Computed values

crystal	system	method	remark	common logarithm of the rate constant of the back reaction in s⁻¹ per site, at 300 °C and unit coverages
the reaction HCOOH* → CHOH* + O* on Ru(0001) precovered with 1.9 (MeCp) per nm²	1.59 nm² cell	harmonic transition-state theory on RPBE//rev-vdW-DF2	an adsorbed state may be short-lived	3.3